Computed values

compound  symmetry  case  theory  remark  result
saddle point for the gas-phase In(CH3)3 + CH3CH2OH → In(CH3CH2O)(CH3)2 + CH4 protonolysis reaction  -  on the singlet surface  ωB97X-D3(BJ)  -  magnitude of the imaginary frequency 1348 cm-1; total Hirshfeld charge on the first reactant's atoms 0.09 e
N vacancy with added OH near the interface of Al2O3 on GaN(0001)  -  distance from interface 1 1.5 Å, within GaN, (0001) Ga-face in contact with Al2O3  HISS  one site in one model; the defect moves or rebonds away from this site; includes a wider rearrangement of the stack; the passivant doesn't stay bonded at the defect; not checked against measurements  binding energy (positive if bound) relative to a free OH radical (charge +2 before and after) 4.30 eV; binding energy (positive if bound) relative to a free OH radical (Fermi level at mid-gap of GaN) 3.50 eV
OH adsorbed on bare GaSb(110)  -  coverage 0.63 per nm², intact  r2SCAN+rVV10  -  net Bader charge on the adsorbate -0.65 e; vacuum level shift on adsorption 0.21 eV; magnitude of the adsorbate's Hirshfeld spin moment 0.01 μB
NiSi (nickel monosilicide)  Pnma  cleavage on the (100) plane, isostructural with MnP, b axis shortest and c longest, split between layers 0.73 Å apart to give two silicon-terminated surfaces  PBEsol on rescaled r2SCAN geometries  not checked against measurements  rigid work of separation (both faces together, unrelaxed) 5.05 J/m²; peak traction (in rigid separation, estimated at r2SCAN's peak opening) 35.6 GPa